Simulation summary

Compound; Space group; System; Theory; Remark; Result
monoclinic HfO2; -; vacancy–niobium defect pair (V_{O}–Nb_{Hf}), O site with 4 Hf ligands, mean bond length 2.20 Å, net spin moment 0 μB when the charge is +1 and 1 μB when it is 0; r²SCAN; -; "total mass-weighted distortion ΔQ (+1/0) 1.81 amu^½ Å; maximum atomic displacement between charge states +1 and 0 0.11 Å"
alpha-quartz SiO2; -; palladium substituting for silicon, total magnetization (μB): 1 for q = +1, 2 for q = 0; HSE; "the spin is unsure; a lower state was found"; "total mass-weighted distortion ΔQ (+1/0) 3.22 amu^½ Å; maximum atomic displacement between charge states +1 and 0 0.27 Å"
beta-Si3N4; No. 176; bismuth substituting for silicon, net spin moment: 1 μB for charge 0, 0 μB for charge -1, metastable defect configuration for charge -1; r²SCAN; one charge is never the lowest (negative U); "total mass-weighted distortion ΔQ (0/-1) 26.39 amu^½ Å; maximum atomic displacement between charge states 0 and -1 1.75 Å"
diamond cubic Si; Fd-3m; As on Si's site next to C on Si's site, net spin 0 μB at charge +1 and 1 μB at charge 0; HISS; the pair isn't bound at some charges; "total mass-weighted distortion ΔQ (+1/0) 3.84 amu^½ Å; maximum atomic displacement between charge states +1 and 0 0.56 Å"
wurtzite GaN; P63mc; Sc on Ga's site next to a vacancy of Ga, net spin 3 μB at charge 0 and 2 μB at charge -1; HISS; the spin is unsure; "total mass-weighted distortion ΔQ (0/-1) 2.03 amu^½ Å; maximum atomic displacement between charge states 0 and -1 0.13 Å"
4H-SiC; -; hydrogen–phosphorus defect pair (H_{i}–P_{Si}), at the k site of the Si sublattice, magnetization 0 μB (charge state +2) and 1 μB (charge state +1), metastable geometry in charge state +1; r²SCAN; "one charge is never the lowest (negative U); it has rearranged away from the named sites; the pair isn't bound at some charges"; "total mass-weighted distortion ΔQ (+2/+1) 3.06 amu^½ Å; maximum atomic displacement between charge states +2 and +1 0.91 Å"